Simulation summary

When ordered Mg<sub>0.5</sub>Cd<sub>0.5</sub>Ga<sub>2</sub>O<sub>4</sub> in F-43m, no. 216 (biaxial ε<sub>∥</sub> = -1%, (001) plane) is calculated with DFT-PBE, the lowest zone-centre optic mode frequency (negative when imaginary) is 123.1 cm-1, the average ε<sub>∞</sub> is 4.115, the long-wavelength refractive index n<sub>∞</sub> averaged over polarisation directions is 2.029 and the extraordinary minus ordinary refractive index is 0.006. We ran CHGNet 0.3.0 (machine-learned potential) on ordered Mg<sub>0.5</sub>Zn<sub>0.5</sub>Al<sub>2</sub>O<sub>4</sub> in F-43m, no. 216 (biaxial ε<sub>∥</sub> = -0.75%, (111) plane) and found that its volume per atom is 9.7 A^3/atom. We ran DFT (r2SCAN) on Ba<sub>2</sub>TiPbO<sub>6</sub> in P4mm, no. 99 and found that its effective mass of electrons is 0.42 mₑ. When zinc-blende CdTe in F-43m is calculated with r2SCAN+D4, the K<sub>0</sub> is 42 GPa. When it is measured, the bulk modulus is 42.4 GPa (cubic, 298 K).